Simulation summary

Crystal & Theory & Remark & E$_{seg}$ relative to the most stable bulk Ru site (negative = bound) [eV] \\
\hline
P diffusion along the (11-22)[1-100] symmetric tilt grain boundary in hcp Ru & RPBE & the same calculation in r2SCAN missed its lab check & -0.61 \\